orthorhombic C2H6KN4O4P (space group Fdd2) was studied in r2SCAN+rVV10 and r2SCAN, where its maximum longitudinal piezoelectric modulus e equals 0.11 C m⁻², its maximum longitudinal piezoelectric strain constant equals 4.4 pC/N, its maximum shear piezoelectric charge constant equals 6.5 pC/N, its hydrostatic charge coefficient d_h (absolute value) equals 2.0 pC/N, its maximum g_33 over all directions equals 104 mV m/N and its maximum k_t² equals 0.6 %.
tetragonal MgZrPd2Sb2 (space group I-42d) was studied in r2SCAN, where its maximum longitudinal piezoelectric modulus e equals 0.29 C m⁻², its maximum longitudinal piezoelectric strain constant equals 2.5 pC/N, its maximum shear piezoelectric charge constant equals 5.1 pC/N, its hydrostatic charge coefficient d_h (absolute value) equals 0.0 pC/N, its maximum g_33 over all directions equals 12.3 mV m/N and its maximum k_t² equals 0.2 %.
Within r2SCAN, orthorhombic ZnAlON (space group Pmc21) is found to have a maximum longitudinal piezoelectric modulus e of 0.57 C m⁻², a maximum longitudinal piezoelectric strain constant of 3.0 pC/N, a maximum shear piezoelectric charge constant of 6.0 pC/N, a hydrostatic charge coefficient d_h (absolute value) of 2.3 pC/N, a maximum g_33 over all directions of 35.4 mV m/N and a maximum k_t² of 1.6 %.
Within r2SCAN+U and HSE06, tetragonal CoZrSbO6 (space group P42nm) is found to have a maximum longitudinal piezoelectric modulus e of 0.49 C m⁻², a maximum longitudinal piezoelectric strain constant of 2.1 pC/N, a maximum shear piezoelectric charge constant of 4.4 pC/N, a hydrostatic charge coefficient d_h (absolute value) of 1.7 pC/N, a maximum g_33 over all directions of 8.2 mV m/N and a maximum k_t² of 0.3 %.
Within r2SCAN, ZnO (space group P63mc) is found to have a maximum longitudinal piezoelectric modulus e of 1.08 C m⁻², a maximum longitudinal piezoelectric strain constant of 8.6 pC/N, a maximum shear piezoelectric charge constant of 13.9 pC/N, a hydrostatic charge coefficient d_h (absolute value) of 0.0 pC/N, a maximum g_33 over all directions of 88.4 mV m/N and a maximum k_t² of 5.7 %.
orthorhombic Ba3B2N4 (space group P212121) was studied in r2SCAN, where its maximum longitudinal piezoelectric modulus e equals 0.21 C m⁻², its maximum longitudinal piezoelectric strain constant equals 4.2 pC/N, its maximum shear piezoelectric charge constant equals 9.4 pC/N, its hydrostatic charge coefficient d_h (absolute value) equals 0.0 pC/N, its maximum g_33 over all directions equals 29.3 mV m/N and its maximum k_t² equals 0.3 %.
hexagonal Li2B10H10 (space group P6422) was studied in r2SCAN, where its maximum longitudinal piezoelectric modulus e equals 0.00 C m⁻², its maximum longitudinal piezoelectric strain constant equals 0.0 pC/N, its hydrostatic charge coefficient d_h (absolute value) equals 0.0 pC/N, its maximum g_33 over all directions equals 0.0 mV m/N, its maximum k_t² equals 0.0 % and its maximum thickness-shear electromechanical coupling coefficient k² equals 0.1 %.
monoclinic CuZnGaSe3 (space group Cm) was studied in r2SCAN, where its maximum longitudinal piezoelectric modulus e equals 0.09 C m⁻², its maximum longitudinal piezoelectric strain constant equals 1.1 pC/N, its maximum shear piezoelectric charge constant equals 2.0 pC/N, its hydrostatic charge coefficient d_h (absolute value) equals 0.4 pC/N, its maximum g_33 over all directions equals 10.7 mV m/N and its maximum k_t² equals 0.1 %.
Within r2SCAN and HSE06, tetragonal Mn(BH4)2 (space group P-4n2) is found to have a maximum longitudinal piezoelectric modulus e of 0.02 C m⁻², a hydrostatic charge coefficient d_h (absolute value) of 0.0 pC/N, a maximum k_t² of 0.0 %, a maximum thickness-shear electromechanical coupling coefficient k² of 0.1 %, a maximum e_31,f of a clamped film of 0.03 C m⁻² and a largest piezoelectric energy harvesting (PEH) figure of merit of 0.03 GPa.
Within r2SCAN+rVV10 and r2SCAN, monoclinic LaAlTe2 (space group Pm) is found to have a maximum longitudinal piezoelectric modulus e of 0.60 C m⁻², a maximum longitudinal piezoelectric strain constant of 12.3 pC/N, a maximum shear piezoelectric charge constant of 17.4 pC/N, a hydrostatic charge coefficient d_h (absolute value) of 3.2 pC/N, a maximum g_33 over all directions of 63.7 mV m/N and a maximum k_t² of 2.4 %.
Within r2SCAN+U and HSE06, monoclinic NbV3O8 (space group Cm) is found to have a maximum longitudinal piezoelectric modulus e of 0.88 C m⁻², a maximum longitudinal piezoelectric strain constant of 5.0 pC/N, a maximum shear piezoelectric charge constant of 7.8 pC/N, a hydrostatic charge coefficient d_h (absolute value) of 1.9 pC/N, a maximum g_33 over all directions of 38.5 mV m/N and a maximum k_t² of 2.4 %.
Within r2SCAN+rVV10 and r2SCAN, tetragonal ordered Hg0.25Cd0.75Te (space group P-4m2) is found to have a maximum longitudinal piezoelectric modulus e of 0.11 C m⁻², a maximum longitudinal piezoelectric strain constant of 2.8 pC/N, a maximum shear piezoelectric charge constant of 5.0 pC/N, a hydrostatic charge coefficient d_h (absolute value) of 0.0 pC/N, a maximum g_33 over all directions of 24.3 mV m/N and a maximum k_t² of 0.1 %.
tetragonal MgZnSi2As4 (space group I-4) was studied in r2SCAN, where its maximum longitudinal piezoelectric modulus e equals 0.06 C m⁻², its maximum longitudinal piezoelectric strain constant equals 0.6 pC/N, its maximum shear piezoelectric charge constant equals 1.5 pC/N, its hydrostatic charge coefficient d_h (absolute value) equals 0.0 pC/N, its maximum g_33 over all directions equals 6.0 mV m/N and its maximum k_t² equals 0.0 %.
hexagonal Ca2Sn3O8 (space group P63mc) was studied in r2SCAN, where its maximum longitudinal piezoelectric modulus e equals 0.35 C m⁻², its maximum longitudinal piezoelectric strain constant equals 6.7 pC/N, its maximum shear piezoelectric charge constant equals 8.6 pC/N, its hydrostatic charge coefficient d_h (absolute value) equals 0.8 pC/N, its maximum g_33 over all directions equals 89.3 mV m/N and its maximum k_t² equals 1.4 %.
Ba6Y2PtRu3O18 (space group P3m1) was studied in r2SCAN and HSE06, where its maximum longitudinal piezoelectric modulus e equals 0.58 C m⁻², its maximum longitudinal piezoelectric strain constant equals 2.4 pC/N, its hydrostatic charge coefficient d_h (absolute value) equals 3.0 pC/N, its maximum g_33 over all directions equals 8.5 mV m/N, its maximum k_t² equals 0.5 % and its maximum thickness-shear electromechanical coupling coefficient k² equals 0.1 %.
Within r2SCAN, monoclinic Zn(IO3)2 (space group P21) is found to have a maximum longitudinal piezoelectric modulus e of 1.32 C m⁻², a maximum longitudinal piezoelectric strain constant of 43.7 pC/N, a maximum shear piezoelectric charge constant of 40.8 pC/N, a hydrostatic charge coefficient d_h (absolute value) of 37.4 pC/N, a maximum g_33 over all directions of 436 mV m/N and a maximum k_t² of 40.0 %.
ZnGa2Te2Se2 (space group C2) was studied in r2SCAN+rVV10 and r2SCAN, where its maximum longitudinal piezoelectric modulus e equals 0.12 C m⁻², its maximum longitudinal piezoelectric strain constant equals 1.9 pC/N, its maximum shear piezoelectric charge constant equals 3.7 pC/N, its hydrostatic charge coefficient d_h (absolute value) equals 0.2 pC/N, its maximum g_33 over all directions equals 19.0 mV m/N and its maximum k_t² equals 0.2 %.
Within r2SCAN, orthorhombic CaNbO2N (space group Pmc21) is found to have a maximum longitudinal piezoelectric modulus e of 4.25 C m⁻², a maximum longitudinal piezoelectric strain constant of 25.5 pC/N, a maximum shear piezoelectric charge constant of 47.7 pC/N, a hydrostatic charge coefficient d_h (absolute value) of 19.5 pC/N, a maximum g_33 over all directions of 57.3 mV m/N and a maximum k_t² of 20.1 %.
rhombohedral GdFe3(BO3)4 (space group R32) was studied in r2SCAN+U and HSE06, where its maximum longitudinal piezoelectric modulus e equals 0.94 C m⁻², its maximum longitudinal piezoelectric strain constant equals 9.7 pC/N, its maximum shear piezoelectric charge constant equals 22.9 pC/N, its hydrostatic charge coefficient d_h (absolute value) equals 0.0 pC/N, its maximum g_33 over all directions equals 67.4 mV m/N and its maximum k_t² equals 2.1 %.
Within r2SCAN and HSE06, monoclinic ZnMnAl4Se8 (space group C2) is found to have a maximum longitudinal piezoelectric modulus e of 0.11 C m⁻², a maximum longitudinal piezoelectric strain constant of 1.7 pC/N, a maximum shear piezoelectric charge constant of 3.8 pC/N, a hydrostatic charge coefficient d_h (absolute value) of 0.0 pC/N, a maximum g_33 over all directions of 23.3 mV m/N and a maximum k_t² of 0.2 %.
cubic ScNiAs (space group F-43m) was studied in r2SCAN, where its maximum longitudinal piezoelectric modulus e equals 0.45 C m⁻², its maximum longitudinal piezoelectric strain constant equals 2.9 pC/N, its maximum shear piezoelectric charge constant equals 5.0 pC/N, its hydrostatic charge coefficient d_h (absolute value) equals 0.0 pC/N, its maximum g_33 over all directions equals 16.3 mV m/N and its maximum k_t² equals 0.5 %.
Within r2SCAN, orthorhombic BaAg2TiS4 (space group I222) is found to have a maximum longitudinal piezoelectric modulus e of 0.01 C m⁻², a maximum longitudinal piezoelectric strain constant of 1.3 pC/N, a maximum shear piezoelectric charge constant of 22.4 pC/N, a hydrostatic charge coefficient d_h (absolute value) of 0.0 pC/N, a maximum g_33 over all directions of 10.0 mV m/N and a maximum k_t² of 0.0 %.
Within r2SCAN, luzonite Ga0.75Al0.25As is found to have a maximum longitudinal piezoelectric modulus e of 0.22 C m⁻², a maximum longitudinal piezoelectric strain constant of 1.9 pC/N, a maximum shear piezoelectric charge constant of 3.3 pC/N, a hydrostatic charge coefficient d_h (absolute value) of 0.0 pC/N, a maximum g_33 over all directions of 16.7 mV m/N and a maximum k_t² of 0.3 %.
Within r2SCAN, tetragonal SrAg2F8 (space group I422) is found to have a maximum longitudinal piezoelectric modulus e of 0.00 C m⁻², a maximum longitudinal piezoelectric strain constant of 0.0 pC/N, a hydrostatic charge coefficient d_h (absolute value) of 0.0 pC/N, a maximum g_33 over all directions of 0.0 mV m/N, a maximum k_t² of 0.0 % and a maximum thickness-shear electromechanical coupling coefficient k² of 0.1 %.
GaAl3As4 (space group P-43m) was studied in r2SCAN, where its maximum longitudinal piezoelectric modulus e equals 0.12 C m⁻², its maximum longitudinal piezoelectric strain constant equals 1.1 pC/N, its maximum shear piezoelectric charge constant equals 1.8 pC/N, its hydrostatic charge coefficient d_h (absolute value) equals 0.0 pC/N, its maximum g_33 over all directions equals 10.9 mV m/N and its maximum k_t² equals 0.1 %.
Within r2SCAN, BaIn(BF4)F2 (space group P1) is found to have a maximum longitudinal piezoelectric modulus e of 0.50 C m⁻², a hydrostatic charge coefficient d_h (absolute value) of 5.3 pC/N, a maximum g_33 over all directions of 300 mV m/N, a maximum k_t² of 6.3 %, a maximum e_31,f of a clamped film of 0.64 C m⁻² and a largest piezoelectric energy harvesting (PEH) figure of merit of 4.9 GPa.
Within r2SCAN+U and HSE06, MnGe(SO4)3 (space group R3c) is found to have a maximum longitudinal piezoelectric modulus e of 0.16 C m⁻², a maximum longitudinal piezoelectric strain constant of 3.9 pC/N, a maximum shear piezoelectric charge constant of 6.6 pC/N, a maximum g_33 over all directions of 67.9 mV m/N, a maximum k_t² of 0.5 % and a maximum thickness-shear electromechanical coupling coefficient k² of 1.6 %.
okayamalite (Ca2SiB2O7) was studied in r2SCAN, where its maximum longitudinal piezoelectric modulus e equals 0.18 C m⁻², its maximum longitudinal piezoelectric strain constant equals 1.0 pC/N, its maximum shear piezoelectric charge constant equals 2.0 pC/N, its hydrostatic charge coefficient d_h (absolute value) equals 0.0 pC/N, its maximum g_33 over all directions equals 13.2 mV m/N and its maximum k_t² equals 0.2 %.
Within r2SCAN, hexagonal Bi3(TeO6)(BO3) (space group P63) is found to have a maximum longitudinal piezoelectric modulus e of 1.49 C m⁻², a maximum longitudinal piezoelectric strain constant of 13.2 pC/N, a maximum shear piezoelectric charge constant of 8.2 pC/N, a hydrostatic charge coefficient d_h (absolute value) of 16.5 pC/N, a maximum g_33 over all directions of 31.9 mV m/N and a maximum k_t² of 5.4 %.
Within r2SCAN, monoclinic InAl2N3 (space group Cc) is found to have a maximum longitudinal piezoelectric modulus e of 0.68 C m⁻², a maximum longitudinal piezoelectric strain constant of 2.3 pC/N, a maximum shear piezoelectric charge constant of 4.1 pC/N, a hydrostatic charge coefficient d_h (absolute value) of 0.2 pC/N, a maximum g_33 over all directions of 27.2 mV m/N and a maximum k_t² of 1.5 %.
tetragonal FeTaMoO6 (space group P42nm) was studied in r2SCAN+U and HSE06, where its maximum longitudinal piezoelectric modulus e equals 0.67 C m⁻², its maximum longitudinal piezoelectric strain constant equals 5.0 pC/N, its maximum shear piezoelectric charge constant equals 11.9 pC/N, its hydrostatic charge coefficient d_h (absolute value) equals 1.0 pC/N, its maximum g_33 over all directions equals 16.2 mV m/N and its maximum k_t² equals 0.4 %.
tetragonal BaLa2Se4 (space group I-42d) was studied in r2SCAN+rVV10 and r2SCAN, where its maximum longitudinal piezoelectric modulus e equals 0.34 C m⁻², its maximum longitudinal piezoelectric strain constant equals 6.4 pC/N, its maximum shear piezoelectric charge constant equals 11.2 pC/N, its hydrostatic charge coefficient d_h (absolute value) equals 0.0 pC/N, its maximum g_33 over all directions equals 36.6 mV m/N and its maximum k_t² equals 0.7 %.